Computed values

At the r2SCAN level, a single oxygen vacancy near the interface between (100)-oriented orthorhombic HfO2 and the amorphous SiO2 beneath it (depth into orthorhombic HfO2 from interface 1: 0.7 Å) (remark: one site in one model; the same calculation in HSE06 missed its lab check) shows a trap level Et(+1/0) referenced to EV of orthorhombic HfO2 of 4.13 eV. According to detailed balance with unit sticking on rev-vdW-DF2, Al(acac)(CH3)2 adsorbed on Rh(100) (acac: acetylacetonate) (remark: this method missed its lab check on binding energies) has a log10(kd/s⁻¹) for desorption at 200 °C of -5.0, a log10(kd/s⁻¹) for desorption at 300 °C of -0.6 and a log10(kd/s⁻¹) for desorption at 400 °C of 2.5. At the r2SCAN level, Ir on Mo's site in MoN (Pnma) shows a q_Bader(Ir) of 0.82 e, a local magnetic moment on Ir of 0 μB, a V_rel of 0.2 Å^3, a nearest Ir–N separation of 2.15 Å and a nearest Ir–Mo separation of 2.76 Å. According to ωB97M-V/SMD//B3LYP-D4 with 12 explicit outer waters, aqueous [WCl2(OH)4]²⁻ (octahedral, triplet) has a combined IAO charge of all outer-sphere H2O molecules of -0.55 e. At the binary-encounter-Bethe (BEB) theory on G0W0 levels//ωB97X-D3(BJ) level, gaseous Y(iPr-fmd)2 (name: bis(N,N'-diisopropylformamidinato)yttrium) (remark: not checked against measurements) shows a total ionization cross section at an incident electron energy of 8 eV of 2.39 Å², a total ionization cross section at an incident electron energy of 10 eV of 3.97 Å², a total ionization cross section at an incident electron energy of 12 eV of 5.90 Å², a total ionization cross section at an incident electron energy of 15 eV of 11.5 Å², a total ionization cross section at an incident electron energy of 20 eV of 23.2 Å² and a total ionization cross section at an incident electron energy of 30 eV of 39.6 Å². According to RPBE, a Si dangling bond (backed by two Si and one O) near the interface of HfSiO4 on Si(001) (0.7 Å into the Si from interface 1, the upper (001) face of Si against HfSiO4, total charge 0, reaction: Si-H + HCl → Si-Cl + H2) (remark: one path at one site in one model; not checked against measurements) has an ETS − EIS of 0.58 eV. According to PBEsol, a SrZrO3-based perovskite alloy with 1 Mg on the Zr sublattice and 2 La on the Sr sublattice per 8 formula units (lowest-energy config. found, stress = 0, SG P1, pseudocubic a ≤ b ≤ c) (remark: the same calculation in PBEsol on the r2SCAN+rVV10 structure missed its lab check) has an optical dielectric constant ε_opt (E ∥ a) of 4.62, a b-axis optical permittivity of 4.69 and an ε∞ along c of 4.68. According to G0W0@ωB97X-D3(BJ)//ωB97X-D3(BJ), gaseous GaMeCl (name: chloro(methyl)gallium) (remark: not checked against measurements) has an IE of occupied level 1, numbered from the top with degenerate levels merged of 8.2 eV, an IE of occupied level 2, numbered from the top with degenerate levels merged of 11.0 eV, an IE of occupied level 3, numbered from the top with degenerate levels merged of 11.4 eV, an IE of occupied level 4, numbered from the top with degenerate levels merged of 11.5 eV, an IE of occupied level 5, numbered from the top with degenerate levels merged of 11.9 eV and an IE of occupied level 6, numbered from the top with degenerate levels merged of 14.1 eV. According to r²SCAN+rVV10, the reaction Nb-O + NH3 → Nb-NH2 + H-O of one molecule with one Nb-O bond in amorphous-phase Nb2O5 (at the bond with the most stable TS found) (remark: barely checked against measurements; a learned potential made the glass; probably about 0.2 eV too low, to judge by coupled cluster on molecules; the search is unsure in glasses with a metal) has a barrier height from the molecule's lowest-energy configuration adjacent to the bond of 1.20 eV. According to r²SCAN on r²SCAN+rVV10 geometries, a Sn atom (in C5H15N2Sn; bonded to 2 N and C, and to 2 O of the surface) of the adsorbed product of the step O-H* + SnMe(NMe2)3 → O-SnMe(NMe2)2* + HNMe2 on hydroxylated wurtzite ZnO(0001) surface with 5.6 OH per nm² in bridge sites (0.92 nm⁻² coverage) (remark: the slab has an unscreened polarization field; the product may have lower forms) has a ground-state q_Bader(Sn) of 2.12 e, a Sn Bader charge (core-hole state, incl. hole charge) of 2.33 e and an adsorbate Bader electron gain in the core-hole state (overstates charge transfer) of 0.33. According to r2SCAN, a Ga atom (bonded to 4 O; 2.36 Å from the defect) at interstitial H (charge -1; as a hydroxyl; nearest metals Ga at 2.4 Å, Ga at 2.6 Å, Ga at 2.8 Å, Ga at 2.9 Å and Ga at 3.1 Å) in amorphous gallium-zinc oxide (2:1 Ga:Zn) (remark: such values missed their lab check; a learned potential made the glass; metals trap two of the electrons) has a ⁷¹Ga quadrupole coupling constant (C_Q) of -13.3 MHz and an asymmetry parameter η of the electric field gradient tensor of 0.31. According to r2SCAN, an O atom (bonded to 2 In and 2 Zn; 3.77 Å from the defect) at an O vacancy with one H 4.0 Å away (charge -1; as H on metal; the missing O was bonded to 2 Ga and 2 Zn; the metals nearest to the vacant site are Ga at 1.3 Å, Zn at 1.8 Å, Zn at 2.0 Å, Zn at 3.1 Å and Ga at 3.6 Å) in amorphous mixed oxide of indium, gallium and zinc in the atomic proportions 1:3:6 (remark: such values missed their lab check; a learned potential made the glass; metals trap two of the electrons, and in HSE06 such forms are almost never as stable as charge +1; includes a lasting rearrangement of the glass) has a ¹⁷O quadrupolar coupling constant C_Q of 3.20 MHz and an asymmetry parameter η of the electric field gradient tensor of 0.14.